Computed values

## InBN2 (P-4m2)
PET-OMat-S (machine-learned potential) results
remark: doubtful: the cell and its end members may not have kept one structure
mixing energy relative to BN and InN in the F-43m structure: 623.2 meV/atom